Q: What does r2SCAN+rVV10 give for the reaction AlH3(NMe3) → AlH2(NMe3)* + H* (AlH3(NMe3) = trihydrido(trimethylamine)aluminium) at a full inhibitor layer of (dimethylamino)trimethylsilane (bound by SiMe3(NMe2) → SiC5H14N* + ½ H2; 1.9 per nm²), less one molecule per cell, on pristine Ru(0001) (lateral cell area: 1.57 nm²) (remark: an unconfirmed saddle)?
A: The reacting Al-H distance at the transition state is 2.47 Å and the reacting H-Ru distance at the transition state is 1.67 Å.